Simulation summary

| formula | space group | case | theory | remark | energy of substitution [eV] |
|---|---|---|---|---|---|
| Cd6STe5 | P3m1 | Al_Cd (site 4 of 6), 1-in-18 replacement | PBEsol+D3(BJ) | doubtful: it includes the strain energy of another functional's geometry | 0.7 |